Computed values

crystal	case	functional	remark	mixing energy relative to isostructural WTe2 and WS2 sheets [meV/atom]
W3Te2S4	sheet	PBEsol	doubtful: the cell and its end members may not have kept one structure	6.819